First-principles data

Mg on Ga's site with added H near the interface of Si3N4 on the polar faces of GaN, 3.2 Å into the GaN from interface 1, the Ga face, (0001), of GaN against Si3N4; HISS (remark: one site in one model; its depth differs with its charge; not checked against measurements); reaction energy ΔE of passivation by atom exchange with H2 molecules, for a Fermi level in the middle of the GaN band gap (ΔE < 0 if exothermic) -1.48 eV